DFT results

| Crystal | Symmetry | Case | Theory | Remark | Result |
|---|---|---|---|---|---|
| rhombohedral PbCsAs | R3m | - | HSE06 | - | formation energy -0.39 eV per atom |
| tetragonal Al8Cu4Ca | I4/mmm | - | PBEsol | - | formation energy -0.28 eV per atom |
| tetragonal GaZn4Au | P4/mmm | - | r2SCAN | - | density of states within about 0.4 eV of the Fermi level 0.226 states/eV per atom |
| Mo2NbSSe5 | - | neutral sulfur-on-selenium antisite (site 2 of 5) in a sheet, cell size N_atoms = 27 | rev-vdW-DF2 | - | density of states within about 0.4 eV of the Fermi level 0.383 states/eV per atom |
| orthorhombic Al5Ga2BAs8 | Fmm2 | neutral aluminum-on-arsenic antisite (site 1 of 4), 32-atom supercell, elemental reference states | r2SCAN | doubtful | formation energy 3.42 eV |
| Co3Si | P63/mmc | As substituting for Co, 1 in 18 | LDA | - | density of states within about 0.4 eV of the Fermi level 1.272 states/eV per atom |
| tetragonal Mo5Nb2Ta | I4/mmm | zirconium atom occupying a niobium lattice site, substituted fraction x = 1/8 | r2SCAN | - | lattice constant a 4.535 Å; lattice constant c 12.83 Å; mean distance from the doped site to its 8 nearest neighbours 2.817 Å; change in volume per atom 0.578 % |
| hexagonal Ir2Ti3Ge3 | P-62m | (10-10) surface, slab thickness = 6.1 Å | SOGGA | doubtful: it includes the strain energy of another functional's geometry | surface energy 2.37 J/m² |
| tetragonal MnSn2 (manganese distannide) | I4/mcm | - | PBEsol+DMFT | - | largest lasting moment of a d shell in the paramagnet 3.001 μB; largest instantaneous moment of a d shell 3.287 μB |
| tetragonal In6P2As3Sb | P-4m2 | tin atom occupying an antimony lattice site, substituted fraction x = 1/4 | PBEsol | - | computed gap between filled and empty levels 0.000 eV |
| Zr4CSb2As | - | (11-20) film, about 7 Å thick, with Bi for the outermost Sb | HSE03 | - | work function 3.98 eV |
| monoclinic Cd2MgSe3 | C2/m | - | HSE06 | - | computed band gap 0.83 eV |
| tetragonal BiAlNi2Ti2 | I-42d | (110) surface, slab thickness = 4.1 Å | LDA | doubtful: it includes the strain energy of another functional's geometry | surface energy 1.83 J/m² |
| Ag7Al3 | Pmm2 | (110) surface, 4.7 Å film | EAM (force field) | - | surface energy 0.95 J/m² |
| hexagonal ZnRu3Mn3P4 | P-6m2 | boron atom occupying a phosphorus lattice site (9-fold site), substituted fraction x = 1/12 | HSE12s | - | net spin moment of the cell 36.95 μB; largest spin moment on one atom 4.019 μB |
| monoclinic Zn2Hg3Cd2Te7 | Cm | selenium atom occupying a tellurium lattice site (site 3 of 7), substituted fraction x = 1/21 | PET-OMat-S (machine-learned potential) | - | substitution energy -0.05 eV |